First-principles data

At the PET-OMAD-S (machine-learned potential) level, TeS (P1) (at 1 GPa) shows a mean atomic volume of 25.0 Å³ per atom.